First-principles data

* moganite (silicon(IV) oxide), +2% uniaxial strain along [001]: r2SCAN longest Si bond length in the first coordination shell 1.623 angstrom, mean lateral strain ε<sub>lat</sub> -0.176 %
* ordered Ge<sub>0.5</sub>Si<sub>0.5</sub>O<sub>2</sub> (C2, monoclinic), +0.75% uniaxial strain along [100]: PBE longest Si bond length in the first coordination shell 1.648 angstrom, mean lateral strain ε<sub>lat</sub> -0.206 %